Calculated properties

Calculations on ordered Na$_{0.5}$K$_{0.5}$H (space group R3m, no. 160) with vdW-DF yield a volume of 19.4 Å³ per atom. Calculations on ordered Ga$_{0.25}$Al$_{0.75}$N (space group R3m, no. 160) with PET-MAD-S 1.6+D3(BJ) (machine-learned potential) yield a volume of 10.6 Å³ per atom.